{"compound": "Cd1 Cu2 Se4 Si1", "space_group": "Pmn2_1, orthorhombic", "system": "Nb_Cd defect, 1 in 4", "method": "r2SCAN+D3(BJ)-ATM", "net spin magnetic moment per cell [μ_B]": 1.005, "maximum local spin moment [μ_B]": 0.762}